Simulation summary

Hf2ZrMoO8 in P-42m by PBEsol (remark: doubtful) → effective mass of electrons 1.85 m0
C6H18AlCl3N2 in Pnma, +1% uniaxial strain parallel to [100] by rVV10 → effective mass of electrons 1.30 m0
Sc2S2Te in Immm, (001)-plane biaxial strain: -1.5% by HSE06 → effective mass of electrons 0.62 m0
Ge2N2O in Cmc21, +2% uniaxial strain parallel to [010] by PBEsol → effective mass of electrons 0.31 m0
C6H11F6N2P in P21/c, under 2 GPa pressure by HSE06+D3(BJ) → effective mass of electrons 3.16 m0
C12H6N2O2S2 in P21/c, under 2 GPa pressure by rev-vdW-DF2 (remark: doubtful) → effective mass of electrons 2.21 m0
Al2B4As3PSb2 in Cm, +3% uniaxial deformation along [010], cell otherwise fixed by PBEsol (remark: doubtful: the gap is so narrow that the bands may be inverted) → effective mass of electrons 0.16 m0
Zn2Sn2SiO8 in C2/m by r²SCAN → effective mass of electrons 0.30 m0
ordered Zr0.2Ti0.8O2 in P-3m1 by rVV10 (remark: doubtful) → effective mass of electrons 2.21 m0
Cd5Hg2STe6 in Cm by r²SCAN → effective mass of electrons 0.06 m0
AlSiO3 in P-31m, (0001)-plane biaxial strain: +1.5% by r2SCAN-L → effective mass of electrons 1.18 m0
C6H7NO3 in P21/m, under 3 GPa pressure by r2SCAN+D3(BJ) → effective mass of electrons 2.53 m0
ScB3N4 in Cm by rev-vdW-DF2 (remark: doubtful: the gap is so narrow that the bands may be inverted) → effective mass of electrons 0.45 m0
LiCuSe in P63/mmc by r²SCAN → effective mass of electrons 0.12 m0
gurimite (barium orthovanadate), under biaxial strain of +2% in the (0001) plane, other dimensions fixed by r²SCAN → effective mass of electrons 2.15 m0
C48H20I4 in P-1 by HSE06+D3(BJ) (remark: doubtful) → effective mass of electrons 2.53 m0
C10HgMn2O10 in P-1, under 3 GPa pressure by r2SCAN+rVV10 (remark: doubtful) → effective mass of electrons 2.24 m0
Li3YAs2 in P-3m1, at the lattice parameters of Li3AcAs2 by PBEsol (remark: doubtful) → effective mass of electrons 0.35 m0
LiTiIrSn in F-43m, at the lattice parameters of LiHfIrSn by PBEsol → effective mass of electrons 0.92 m0
C7H10NO5P in P-1, at 2 GPa by HSE06+D3(BJ) → effective mass of electrons 2.17 m0
BaLaPSe in R3m, at the lattice parameters of SrLaPSe by LAK → effective mass of electrons 0.38 m0
K2Se5 in C2/m by r²SCAN → effective mass of electrons 0.46 m0
CaPtO3 in Cmcm by PBEsol → effective mass of electrons 1.03 m0
CuZnHgBSe4 in I-4 by r²SCAN → effective mass of electrons 0.09 m0